Computed values

r²SCAN gives intermetallic YAuZn2Al (Imm2) an unscreened Drude plasma frequency ħω_p of 6.02 eV, a minimum Drude plasma frequency over polarization directions of 5.62 eV, a lowest plasmon energy of 13.15 eV, a −Re(ε)/Im(ε) at a wavelength of 633 nm of 0.56, an absorptance averaged over the solar spectrum in the opaque limit of 35 % and a daylight transmittance of a 10 nm film of 34 %.

r²SCAN gives intermetallic AuInGa2 (R3m) an unscreened Drude plasma frequency ħω_p of 7.95 eV, a minimum Drude plasma frequency over polarization directions of 7.73 eV, a lowest plasmon energy of 12.34 eV, a −Re(ε)/Im(ε) at a wavelength of 633 nm of 1.4, an absorptance averaged over the solar spectrum in the opaque limit of 19 % and a daylight transmittance of a 10 nm film of 18 %.

r²SCAN gives intermetallic HfZr5In4 (P4/mmm) an unscreened Drude plasma frequency ħω_p of 4.17 eV, a minimum Drude plasma frequency over polarization directions of 2.43 eV, a lowest plasmon energy of 14.42 eV, an absorptance averaged over the solar spectrum in the opaque limit of 45 %, a daylight transmittance of a 10 nm film of 27 % and a bandwidth of hyperbolic dispersion of 0.00 eV.

r²SCAN predicts that scandium iridium palladium silicide (Sc2IrPd3Si4) (P-4m2) has an unscreened Drude plasma frequency ħω_p of 4.43 eV, a minimum Drude plasma frequency over polarization directions of 4.37 eV, a lowest plasmon energy of 18.82 eV, an absorptance averaged over the solar spectrum in the opaque limit of 45 %, a daylight transmittance of a 10 nm film of 24 % and a bandwidth of hyperbolic dispersion of 0.00 eV.

r²SCAN predicts that intermetallic Ca2Ir2Al (C2/c) has an unscreened Drude plasma frequency ħω_p of 2.74 eV, a minimum Drude plasma frequency over polarization directions of 2.49 eV, a lowest plasmon energy of 11.42 eV, an absorptance averaged over the solar spectrum in the opaque limit of 51 %, a daylight transmittance of a 10 nm film of 31 % and a bandwidth of hyperbolic dispersion of 0.00 eV.

r²SCAN gives lanthanum silver zinc silicide (La3Ag2Zn2Si4) (Immm) an unscreened Drude plasma frequency ħω_p of 2.65 eV, a minimum Drude plasma frequency over polarization directions of 1.84 eV, a lowest plasmon energy of 13.53 eV, an absorptance averaged over the solar spectrum in the opaque limit of 49 %, a daylight transmittance of a 10 nm film of 22 % and a bandwidth of hyperbolic dispersion of 0.00 eV.

r²SCAN gives intermetallic Zr2RhPd (Amm2) an unscreened Drude plasma frequency ħω_p of 4.12 eV, a minimum Drude plasma frequency over polarization directions of 3.63 eV, a lowest plasmon energy of 12.15 eV, a −Re(ε)/Im(ε) at a wavelength of 633 nm of 0.07, an absorptance averaged over the solar spectrum in the opaque limit of 43 % and a daylight transmittance of a 10 nm film of 25 %.

r²SCAN gives intermetallic SrCu4Ga6 (P-6m2) an unscreened Drude plasma frequency ħω_p of 5.18 eV, a minimum Drude plasma frequency over polarization directions of 4.75 eV, a lowest plasmon energy of 13.36 eV, a −Re(ε)/Im(ε) at a wavelength of 633 nm of 0.69, an absorptance averaged over the solar spectrum in the opaque limit of 26 % and a daylight transmittance of a 10 nm film of 17 %.